DFT results

Crystal & Space group & Functional & Formation energy per atom [eV per atom] \\
\hline
Nb6Se3S & Amm2 & r2SCAN+D3(BJ) & -0.77 \\